r²SCAN predicts that La$_4$Co$_4$Tl in Cmc2$_1$ (remark: the magnetic order is undecided) has a net magnetic moment of 0.00 μB/atom.
r²SCAN gives Y$_3$Rh$_2$Sb$_3$ in R$\bar{3}$m a net magnetic moment of 0.00 μB/atom.
r²SCAN predicts that Na3Os2Sb5 in Pc has a net magnetic moment of 0.00 μB/atom.
r2SCAN+rVV10 gives SnIrO$_4$ in P2$_1$/c a net magnetic moment of 0.00 μB/atom.
r²SCAN predicts that RuOs$_3$O$_8$ in Immm has a net magnetic moment of 0.01 μB/atom.
r²SCAN predicts that BaY$_3$Si$_2$ in P2$_1$/m has a net magnetic moment of 0.49 μB/atom.
r2SCAN+rVV10 predicts that NiRh$_2$Sb$_3$ in P6$_3$/mmc has a net magnetic moment of 0.00 μB/atom.
HSE06 gives ilmenite-type MgSnO$_3$ a net magnetic moment of 0.00 μB/atom.
r²SCAN gives HfZnSi$_2$ in C2/m a net magnetic moment of 0.00 μB/atom.
r²SCAN gives YCoHfN$_3$ in Cm a net magnetic moment of 0.00 μB/atom.
r²SCAN gives Li$_2$Ti$_2$VN$_5$ in Ama2 a net magnetic moment of 0.00 μB/atom.
r2SCAN+U predicts that BeMn3O4 in P-43m has a net magnetic moment of 0.00 μB/atom.
r²SCAN predicts that ordered ScSn$_{0.5}$Ge$_{0.5}$ in Imma has a net magnetic moment of 0.00 μB/atom.
r²SCAN gives Pa$_2$GeS in I4$_1$/amd a net magnetic moment of 0.00 μB/atom.
r2SCAN+U gives DyNiPtO$_4$ in P$\bar{1}$ (remark: 4f moments left out) a net magnetic moment of 0.04 μB/atom.
rev-vdW-DF2 gives Hf25Te52 in R-3 a net magnetic moment of 0.00 μB/atom.